Computed values

| formula | space group | case | functional | remark | result |
|---|---|---|---|---|---|
| monoclinic ordered Mg<sub>0.5</sub>Zn<sub>0.5</sub>O | Pm, No. 6 | - | r²SCAN | - | lattice constant a 5.156 Å; b-axis lattice constant 6.505 Å; lattice parameter c 5.639 Å; density ρ 4.273 g/cm^3; avg. NN distance r<sub>NN</sub> 1.966 Å; cell angle beta (conventional cell) 90.02 deg |
| cubic Y<sub>2</sub>PdAg | Fm-3m, No. 225 | - | WC | - | elastic stiffness coefficient c<sub>44</sub> 33.61 GPa; ν<sub>H</sub> 0.346; longitudinal sound velocity v<sub>l</sub> (polycrystalline) 4.194 km/s; transverse sound velocity v<sub>t</sub> of the polycrystalline aggregate 2.036 km/s; Debye temperature Θ<sub>D</sub> from the average sound velocity 243.8 K |
| A15 Cr3Pt | Pm-3n | - | r2SCAN+rVV10 | - | mean density of states in a window of roughly ±0.2 eV centred on E<sub>F</sub> 1.365 states/eV per atom |
| rhombohedral SiSb<sub>2</sub>Te<sub>4</sub> | R3m, No. 160 | R3m order with 10% unlike pairs | DFT-LDA | doubtful: it includes the strain energy of another functional's geometry | E<sub>f</sub> -0.03 eV per atom |
| TiTaFePt | F-43m | on the lattice of TiTaFeCo | r²SCAN | - | calculated bandgap 0.00 eV |
| orthorhombic WTiPt<sub>2</sub> | Cmmm, No. 65 | - | optB86b-vdW+SOC | - | mean density of states in a window of roughly ±0.2 eV centred on E<sub>F</sub> 0.635 states/eV per atom |
| orthorhombic FePdNi | Imm2, No. 44 | - | GGA-PBEsol | - | mean atomic volume 12.2 Å^3/atom |
| Sc5Pt4In | P4/mmm | - | GGA-PBEsol | doubtful | mean density of states in a window of roughly ±0.2 eV centred on E<sub>F</sub> 0.623 states/eV per atom |
| orthorhombic Y<sub>2</sub>TiN<sub>3</sub> | Cmmm, No. 65 | - | r²SCAN | - | mean atomic volume 13.0 Å^3/atom |
| Ti2Ru2CoCuAl2 | I-4 | - | AM05 | - | mean density of states in a window of roughly ±0.4 eV centred on E<sub>F</sub> 0.466 states/eV per atom |
| KSc2NbO6 | C2/m | - | GGA-PBEsol | - | E<sub>f</sub> -3.01 eV per atom |
| tetragonal CuAl<sub>2</sub>PS<sub>2</sub> | I-4m2, No. 119 | - | TASK | - | harmonic mean of the directional hole effective masses 0.972 m0 |